First-principles data

PBEsol on rescaled r²SCAN geometries predicts that cleavage along a (100) plane doped with Mg at Mo sites in Mo (space group Im-3m, cubic) (magnesium sheet concentration 2.52/nm², equivalent to 1 in every 4 primitive planar cells, neutral supercell, split at an interlayer distance of 1.58 Å) (remark: not checked against measurements; may be of another magnetic state) has a change in the rigid work of separation per Mg atom (from the pure crystal's) of -2.29 eV, a peak traction (in rigid separation, estimated at r2SCAN's peak opening) of 37.8 GPa and a relative change in the peak traction (from the pure crystal's, estimated at r2SCAN's peak opening) of -10.4 %.